Simulation summary

Ca2Zn4GeSi3 (P-4m2) by HSE06 => average DOS within approximately ±0.4 eV of the Fermi level 0.149 states/eV per atom
B-Nb2O5 (C2/c), Pt substituting for Nb, 1 in 8 by r2SCAN+rVV10 => calculated HOMO-LUMO gap 0.815 eV
SnPtGe (F-43m, No. 216), V_Ge⁰, 24-atom cell, from the pure elements by PBEsol (remark: doubtful) => E_f 0.54 eV
ordered Sn0.25Si0.75 (P1, No. 1) by HSE06 => Sn–neighbour distance averaged over the 4 closest atoms 2.609 Å
ordered Hf0.5Zr0.5Cr2 (F-43m, No. 216), Sc_Hf, 1 in 4 by rMS-RPBEl => average DOS within approximately ±0.4 eV of the Fermi level 0.859 states/eV per atom
Mn4Co3Ni(110) (P4/mmm, No. 123), 10.0 Å film by r2SCAN => magnetization M 2.44 μB per atom
Zr5Sb3S (P-31m, No. 162), V_Sb⁰, 54-atom cell by OFR2 => average DOS within approximately ±0.4 eV of the Fermi level 0.597 states/eV per atom
MgIn8Bi6 (R-3, No. 148), Sb_Bi, 1 in 12 by LDA => average DOS within approximately ±0.4 eV of the Fermi level 0.410 states/eV per atom
HfZrO4 (I41md), neutral O vacancy (site 2 of 5), 48-atom cell by HSE06 => calculated largest spacing between adjacent energy levels near the Fermi level 3.333 eV, calculated HOMO-LUMO gap 2.047 eV
MnP-type IrSi (Pnma, No. 62) by HSE06 (remark: doubtful: it includes the strain energy of another functional's geometry) => enthalpy of formation -0.84 eV per atom; vs lab value: formation enthalpy -134 kJ/mol (298 K)
YScInN3 (P4/nmm, No. 129), V_Y⁰, 48-atom cell by r2SCAN => average outward breathing displacement of the defect's nearest neighbours 0.129 Å, maximum host-atom displacement 0.272 Å
Cd5HgTe6 (P1), neutral Hg-on-Te antisite (site 1 of 6), 24-atom cell, from the pure elements by r2SCAN+SOC (remark: doubtful: it includes the strain energy of another functional's geometry) => E_f 2.74 eV
wolframite InTaO4 (P2/c), Si substituting for O (next to 1 In and 2 Ta), 1 in 16 by DD-RSH-CAM => calculated HOMO-LUMO gap 2.829 eV
Zr2NbPd (P4/mmm, No. 123) by PET-OMAD-S (machine-learned potential) => minimum optical phonon frequency ω_min at the Γ point (imaginary modes negative) 112.2 cm⁻¹
Pt6Ni5Al (C2/m) by OFR2 => average DOS within approximately ±0.4 eV of the Fermi level 1.172 states/eV per atom, spin polarization around the Fermi energy -42.11 %, max. atomic spin moment ms 0.756 μB
Y2Sc2Ge2N(100) (I4/mmm, No. 139), 6.4 Å film by r2SCAN => average DOS within approximately ±0.2 eV of the Fermi level 0.806 states/eV per atom
MoMn2Al (Fm-3m, No. 225) by PBEsol => mean atomic volume 12.3 Å³ per atom
Ca5Pd4Ag(110) (P4/mmm, No. 123), 9.9 Å film by HSE06 => electron work function 2.94 eV
Cu2GeS3 (Imm2), Ag substituting for Ge, 1 in 5 by optB88-vdW => average DOS within approximately ±0.4 eV of the Fermi level 0.348 states/eV per atom
NiZnGa (Pmmm, No. 47), V_Ni⁰, 36-atom cell by HSE06 => average DOS within approximately ±0.4 eV of the Fermi level 0.284 states/eV per atom
MgC2(100) (P42/mnm, No. 136), 7.8 Å film by r2SCAN+rVV10 => γ_surf 1.29 J/m²
orthorhombic MgSiN2 (Pna21, No. 33), Na_Mg, 1 in 8 by PET-OMat-S (machine-learned potential) => energy of substitution 2.78 eV
Ag3TaSe2Te2 (Cmm2), Br substituting for Te, 1 in 8 by LC-ωPBE => calculated HOMO-LUMO gap 6.225 eV, total spin moment per cell 1 μB, max. atomic spin moment ms 0.612 μB
In3SeF7 (P3m1) by LDA (remark: doubtful) => harmonic mean of the directional hole effective masses 3.162 m0